Calculated properties

Calculations on a thin film exposing the (010) face of RuIrCo3 (about 7 Å thick (on the ordered crystal's own axes), with Mn for the outermost Co) with GGA-PBEsol (remark: doubtful) yield an average nearest-neighbor distance of 2.441 angstrom, an out-of-plane distance between the outermost atoms of 5.596 angstrom and a nearest-neighbor distance between a substituted site and the rest of the film of 2.326 angstrom.